Computed values

Nb1 Ru3 Si2 V1 (space group R3m, No. 160) | mBEEF (remark: doubtful: it includes the strain energy of another functional's geometry) | formation energy per atom -0.63 eV/atom